CrB/β-Ga₂O₃(010) interface
functional: r2SCAN with HSE06 band edges
remark: this method failed its lab check
electron barrier: 0.51 eV
hole barrier: 3.67 eV

AlN/In0.1875Ga0.8125N on GaN(0001)
functional: HSE06+SOC
electron barrier from the first layer into the second: -1.915 eV
calculated first layer's gap: 5.080 eV
calculated second layer's gap: 2.385 eV

largely disordered Tl₃Ir electrode on a-ZrO₂, interfacial oxygen 2 nm⁻²
functional: DFT-r2SCAN
remark: a learned potential made the glass; this method failed its lab check
effective work function: 4.628 eV

P-3m1 La2O3(01-11) on P-3m1 Ac2O3(01-11)
functional: r2SCAN+rVV10 with HSE06 band edges
valence offset (film less substrate): -0.17 eV
conduction offset (film less substrate): 0.22 eV

BaO₂(110)/TiO₂(110) (P4₂/mnm) stack
functional: r2SCAN+rVV10
work of separation: 0.51 J/m²
shortest distance across: 2.75 Å
interface dipole: -1.79 eV

In substituting for Ga at the NiAl(001)/GaAs(001) interface, areal density 1.56 × 10¹⁴ cm⁻²
functional: DFT-r2SCAN
remark: an idealized interface; this method failed its lab check on Si and Ge
energy relative to the main interface site (in place of Ga, in the interior of GaAs): 0.09 eV
energy relative to the main interface site (in place of Ga, in the sixth atomic layer of GaAs): 0.09 eV
energy relative to the main interface site (in place of Ga, in the fourth atomic layer of GaAs): 0.08 eV
energy relative to the main interface site (in place of Ga, in the second atomic layer of GaAs): 0.00 eV

amorphous Ta1O2.14N0.24 on GaN
functional: DFT-r2SCAN
remark: a learned potential made the glass
insulator density: 7.272 g/cm³
insulator's optical permittivity: 4.329

Pb(111) on top of rutile-structured TiO₂(101)
functional: r2SCAN+rVV10
spacing: 2.56 Å